{"compound": "C31H16BF13N2", "space_group": "P1, #1", "method": "r2SCAN+rVV10", "V/N [A^3/atom]": 10.3}